DFT results

## layered perovskite Sr2MoO4 (I4/mmm, #139)
GGA-PBEsol results
a: 3.879 Å
c-axis length: 12.85 Å
calculated density: 5.759 g/cm³
average nearest-neighbor distance: 2.119 Å
distance from molybdenum to the closest atom in its first coordination shell: 1.939 Å
distance from Mo to its farthest first-shell neighbor: 2.100 Å
measured: a = 3.92, c = 12.84 Å (K2MgF4 type)

## PrCo10Pb3C (Fmm2)
GGA-PBE results
a: 11.98 Å
lattice parameter b: 12.04 Å
c-axis length: 12.23 Å

## Ta2NbCrN4 (P3m1)
GGA-PBE results
remark: doubtful
a: 3.194 Å
c-axis length: 11.28 Å
calculated density: 9.377 g/cm³
average nearest-neighbor distance: 1.957 Å
distance from nitrogen to the closest atom in its first coordination shell: 1.845 Å
distance from N to its farthest first-shell neighbor: 2.178 Å

## tetragonal Hf1 O6 Pb2 Ti1 (P4mm, #99)
DFT-LDA results
a: 5.587 Å
c-axis length: 4.141 Å
calculated density: 9.466 g/cm³
average nearest-neighbor distance: 2.032 Å
distance from oxygen to the closest atom in its first coordination shell: 1.768 Å
distance from O to its farthest first-shell neighbor: 2.166 Å

## tetragonal Ba2 O6 Sn1 Zr1 (P4/mmm, #123)
GGA-PBE results
a: 4.224 Å
c-axis length: 8.377 Å
calculated density: 6.452 g/cm³
average nearest-neighbor distance: 2.270 Å

## In2AlN3 (Cmc21)
GGA-PBEsol results
a: 10.19 Å
lattice parameter b: 5.864 Å
c-axis length: 5.447 Å
calculated density: 6.095 g/cm³
average nearest-neighbor distance: 1.981 Å

## Sc3GaO6 (R3), at 4 GPa
DFT-LDA results
a: 5.166 Å
c-axis length: 13.69 Å
calculated density: 4.731 g/cm³
average nearest-neighbor distance: 1.977 Å
distance from oxygen to the closest atom in its first coordination shell: 1.929 Å
distance from O to its farthest first-shell neighbor: 2.157 Å

## trigonal S2 Se2 Sn1 V1 (P3m1, #156), -1.6% isotropic strain within the (0001) plane
PBE+D3(BJ) results
a: 3.498 Å
c-axis length: 11.71 Å
calculated density: 5.244 g/cm³
average nearest-neighbor distance: 2.507 Å
distance from selenium to the closest atom in its first coordination shell: 2.546 Å
distance from Se to its farthest first-shell neighbor: 2.642 Å